DFT results

compound	symmetry	system	method	E$_{form}$ [eV per atom]
Zn$_{5}$Ag$_{3}$La	P4/mmm	no spin	DFT-r2SCAN	-0.15
TaN$_{2}$	C2/m	-	r2SCAN+rVV10	-1.11